Task: estimate the r²SCAN result for an O atom (bonded to 1 In, 1 Ga and 1 Zn; 3.50 Å from the defect) at an O vacancy holding two H (charge +2; as one H on metal and a hydroxyl; the missing O was bonded to 2 In and 2 Zn; nearest metals Zn at 1.9 Å, In at 2.2 Å, In at 2.5 Å, Zn at 2.6 Å and Ga at 3.3 Å) in amorphous 1:1:2 indium-gallium-zinc oxide (remark: such values missed their lab check; a learned potential made the glass).
Answer: ¹⁷O quadrupolar coupling constant C_Q 5.33 MHz and electric field gradient asymmetry parameter 0.46

Task: estimate the r²SCAN+rVV10//rev-vdW-DF2 result for the surface reaction AlHCl2* → AlCl2* + H* on aluminum-terminated D023-ZrAl3(110) (remark: the same calculation in rev-vdW-DF2 missed its lab check).
Answer: Ea from the adsorbed reactant 0.37 eV and ETS relative to the gas-phase reactant -1.97 eV

Q: What does r²SCAN+rVV10 give for an antiparallel CdBr2 homobilayer with the stacking sequence AbC AcB (stacking order: bottom → top, anions: uppercase) (remark: not checked against measurements)?
A: The dipole potential step (upper vacuum relative to lower vacuum) is -6.1 mV, the average electrostatic potential at the top-layer atoms relative to the bottom-layer atoms is -4.2 mV and the interlayer electron transfer (bottom to top) is -0.01 ×10¹² cm⁻².

Q: What does HISS give for N-vacancy defect near the interface between Si3N4 and GaN(1-100) (interface 2, 1.3 Å into a-Si3N4, site CN = 3 (Si), εF at VBM of GaN, μ set by the N2 molecule) (remark: one site in one model; the defect moves or rebonds away from this site; not converged with the cell's size; not checked against measurements)?
A: The E^f (q = +3) is -5.31 eV and the E^f (q = +2) is -2.99 eV.

Q: What does PBEsol ΔSCF on r²SCAN geometries give for a Hf atom (bonded to 7 O at 2.08 to 2.22 Å; 1.9 Å from the defect's centre; 5.1 Å into the monoclinic HfO2(010) from the electrode's outer plane) at an O vacancy (4.1 Å into the monoclinic HfO2(010) from the electrode's outer plane) in a stack of monoclinic HfO2(010) film contacted on both sides by Pt(111) (remark: atoms' shifts narrowly missed their lab check; one small model of the interface; atoms move off their sites; the defect has rebonded away from its first site; the shift's zero is unsure by a few tenths of an eV; the frozen core made Hf's shifts 21% too large in test molecules)?
A: The Hf 4f binding energy shift referenced to the average in defect-free monoclinic HfO2(010) at 3–5.5 Å from the metal is 0.33 eV, the initial-state term of ΔEB(Hf 4f) relative to the mean EB at 3–5.5 Å from the metal in defect-free monoclinic HfO2(010) is 0.44 eV and the core-hole screening contribution to the Hf 4f BE shift, referenced to the average over sites 3–5.5 Å from the metal in defect-free m-HfO2(010) is -0.11 eV.

Task: estimate the HSE06 result for a complex of fluorine on the oxygen site and tungsten on the hafnium site in HZO (Pc) (polar orthorhombic phase, Hf and Zr in alternate (001) planes, charge 0, spin 3/2, on the O site with 2 Hf and 1 Zr at a mean 2.11 Å, about C1 symmetry, nucleus: O with 2 Zr at 2.12 to 2.25 Å, 1 W at 2.16 Å and 1 Hf at 2.23 Å, 2.16 Å from the atom with the most spin).
Answer: ¹⁷O principal hyperfine coupling constant (smallest in magnitude) 0.71 MHz, ¹⁷O A-tensor eigenvalue of intermediate magnitude -3.49 MHz, principal component of A(¹⁷O) with the largest absolute value -5.13 MHz and core spin-polarisation contribution to A_iso(¹⁷O) 1.37 MHz

Task: estimate the ωB97M-V//ωB97X-D3(BJ) result for the pre-reaction complex of the gas-phase oxidative addition CoCl2 + SiH2Cl2 → Co(SiH2Cl)Cl3 (quartet PES) (remark: not checked against measurements).
Answer: ΔH_298 with respect to the isolated reactants -37.2 kJ mol⁻¹

Task: estimate the LAK on r²SCAN geometries result for an O atom (bonded to 4 Ga; 3.22 Å from the defect) at interstitial H (charge -1; as a hydroxyl; nearest metals Ga at 2.6 Å, In at 2.7 Å, Ga at 2.8 Å, Ga at 3.1 Å and Ga at 3.2 Å) in amorphous In-Ga oxide (In:Ga = 1:5) (remark: such values missed their lab check; a learned potential made the glass; metals trap two of the electrons, and in HSE06 such forms are almost never as stable as charge +1; includes a lasting rearrangement of the glass).
Answer: ¹⁷O quadrupolar coupling constant C_Q 3.17 MHz

Q: What does RPBE//rev-vdW-DF2 give for the reaction SiH3Cl* → SiH3* + Cl* on Co/Si-terminated CoSi(100) precovered with 1.9 (Cp) per nm² (1.56 nm² surface supercell) (remark: it may split as it lands; the barrier may be too high, as the path starts above the reactants' lowest state)?
A: The Ea from the adsorbed reactant is 0.59 eV.

Q: What does TASK on r²SCAN geometries give for Zn-doped AlAs (F-43m, 3.4×10²⁰ cm⁻³, 1.56% of Al sites substituted) (without spin-orbit coupling, periodic arrangement of neutral dopant atoms, undoped bulk r2SCAN cell dimensions) (remark: not checked against measurements)?
A: The number of delocalised holes introduced per dopant is 1.

Task: estimate the HISS result for aluminum on the titanium site in anatase titania (I41/amd) (spin state with total moment 2 μB for defect charge +1 and 1 μB for defect charge 0) (remark: the same atoms are lower as another defect; the carrier changes its orbital on the way; such barriers missed their lab check, and real ones can be far lower).
Answer: Marcus barrier height for electron trapping at the defect with charge +1 0.48 eV

Task: estimate the HSE06 result for bismuth on the silicon site in beta-silicon nitride (charge -2, spin 1/2, about Cs symmetry, nucleus: N with 3 Si at 1.74 to 1.75 Å, 3.3 Å from the atom with the most spin, mean of 2 alike).
Answer: isotropic part of the nitrogen-14 hyperfine tensor 4.06 MHz, dipolar hyperfine coupling T of ¹⁴N (A∥ = A_iso + 2T) 0.71 MHz, ¹⁴N NQCC -2.40 MHz, asymmetry parameter η 0.05, N↑ − N↓ in the atom's Voronoi cell 0.025 electrons and l = 0 projected spin population in the atom's PAW sphere 0.001 electrons

Task: estimate the r²SCAN on HSE06 geometries result for B on Mg's site next to Ti on Mg's site in MgO (Fm-3m) (charge -1, spin 1, about Cs symmetry, nucleus: O with 5 Mg at 1.96 to 2.07 Å, 3.68 Å from the atom with the most spin, mean of 2 alike).
Answer: quadrupolar coupling constant χ of oxygen-17 1.29 MHz and N↑ − N↓ in the atom's Voronoi cell 0.027 electrons

Task: estimate the optB88-vdW on rev-vdW-DF2 geometries result for an ordered monolayer of the sulfonic acid C18H38O3S (R-SO3H → RSO3* + ½ H2, R = octadecyl) on bare Rh(111) (4.6 molecules per nm², 2 per cell) (remark: not checked against measurements).
Answer: SAM formation energy per molecule vs the unfunctionalized surface and gas-phase precursor (negative if exothermic) -3.36 eV

Q: What does B3LYP-D4/C-PCM give for the intermediate in the aqueous cleavage of the Si-Si bond of SiF3-SiH2F (a cluster model of silicon) by water (3 further explicit waters, in pure water, associative path; at this point: adduct)?
A: The internuclear distance of the scissile Si–Si bond to the leaving group is 2.343 Å, the length of the new Si-O bond is 1.687 Å and the entering group–reaction centre–leaving group bond angle is 121 deg.

Q: What does LDA give for lithium and tantalum co-doped AlN, hexagonal BN-like polymorph with planarity enforced, 12.5% and 12.5% of cation sites respectively (zero pressure, one Al36Li6Ta6N48 SQS) (remark: not checked against measurements)?
A: The unit-cell edge length a is 3.333 Å and the c lattice parameter is 4.186 Å.

Task: estimate the HSE06 result for an O vacancy with added N near the interface of amorphous Al2O3 on bixbyite In2O3(001) (7.3 Å into the bixbyite In2O3 from interface 1) (remark: one site in one model; shallow levels aren't counted; the defect moves or rebonds away from this site; a more oxidized form may be more stable).
Answer: most stable charge state for EF at the bixbyite In2O3 VBM 5 e

Task: estimate the r²SCAN ΔSCF on r²SCAN+rVV10 geometries result for a C atom (in C8H17Cu2N2; bonded to 2 N and C) of the adsorbed product of the step O-H* + [Cu(iPr-amd)]2 → O-Cu2(iPr-amd)* + HiPr-amd (iPr-amd = N,N'-diisopropylacetamidinato) on hydroxylated α-Al2O3(0001), with 15.3 bridging OH per nm² (coverage 0.73 per nm²) (remark: its lab check passed, but had no case like this; the product may have lower forms; less sure, as electrons probably drifted into a level that the hole pulls down).
Answer: C 1s core-level binding energy (CLBE, from the surface's pre-adsorption vacuum level, aligned to one measured peak) 290.64 eV

Task: estimate the r²SCAN result for S at a vacancy trap on the C sublattice of dimolybdenum carbide (Pbcn) (C vacancy creation plus S insertion beside 6 Mo, chemical potentials set by S2 gas and pure carbon) (remark: not checked against measurements).
Answer: solution energy without ZPE correction 1.33 eV and zero-point-corrected energy of solution ΔE_sol 1.39 eV

Q: What does r²SCAN with a full core hole give for an O atom (of a hydroxyl; neighbours Zn at 2.09 Å (which has 4 O), In at 2.28 Å (6 O), In at 2.52 Å (6 O); H at 0.977 Å; 0.98 Å from the defect) at interstitial H (charge +1; as a hydroxyl; nearest metals Zn at 2.4 Å, Zn at 2.6 Å, In at 2.7 Å, Ga at 3.0 Å and In at 3.0 Å) in a-InGaZnO4 cooled at a rate of 270 × 10¹² K/s (spectrum broadened by 1 eV, photon energies calibrated using the experimental ZnO peak) (remark: such values missed their lab check; a learned potential made the glass; includes a lasting rearrangement of the glass)?
A: The photon energy at which the O K-edge absorption cross section first reaches 0.25 Mb is 532.71 eV, the spectral centroid Ec of the oxygen K-edge absorption in the range 528 to 548 eV is 538.98 eV, the 1st peak energy in O K-XANES (of 3 peaks) is 535.9 eV, the position of the 2nd of 3 oxygen K-edge absorption peaks is 539.0 eV and the O K-edge XAS peak energy E_peak (3rd of 3) is 544.8 eV.

Task: estimate the GGA-PBEsol result for LiF (Fm-3m) (in shear on (111) along [11-2], other stresses relaxed) (remark: past the first instability in r2SCAN).
Answer: shear stress based on instantaneous area at a shear strain γ of 42% 10.8 GPa, shear stress based on instantaneous area at a shear strain γ of 45.5% 10.6 GPa and shear stress based on instantaneous area at a shear strain γ of 49% 10.4 GPa

Q: What does rev-vdW-DF2 give for an ordered monolayer of the phosphonic acid C8H19O3P (R-PO(OH)2 → RPO3* + H2, R = octyl) on clean Ir(111) (packing density 3.93 molecules/nm², 1 per supercell) (remark: this kind of calculation missed its lab check; such changes were mostly too negative)?
A: The ΔΦ is -1.72 eV.

Task: estimate the transition-state theory on HSE06-D3(BJ)//r²SCAN+rVV10 result for the reaction O-H* + WF6 → O-WF5* + HF (first ligand exchange) on GaN(0001) with OH on 75% and H2O on 25% of the top-layer Ga atoms (surface cell area 1.05 nm²) (remark: r2SCAN+rVV10 missed its lab check on barriers; a higher saddle may lie on the way; other bonds change too; the polar slab has an unscreened field).
Answer: log10 of the rate coefficient in s⁻¹ for crossing the barrier out of the adsorbed state at 100 °C -0.1, log10 of the rate coefficient in s⁻¹ for crossing the barrier out of the adsorbed state at 200 °C 2.9, log10 of the rate coefficient in s⁻¹ for crossing the barrier out of the adsorbed state at 300 °C 4.9 and log10 of the rate coefficient in s⁻¹ for crossing the barrier out of the adsorbed state at 400 °C 6.2

Q: What does HISS give for O vacancy with 2 added H atoms near the amorphous HfO2/amorphous Al2O3 interface (0.1 angstroms inside the Al2O3 (amorphous) from interface 1) (remark: one site in one model; the passivant doesn't stay bonded at the defect; the defect moves or rebonds away from this site; a nearby site is lower; a lower state of another sort isn't counted; its depth differs with its charge; the same calculation in HSE06 missed its lab check)?
A: The +4/+2 trap level above the valence band edge of amorphous HfO2 is 3.89 eV.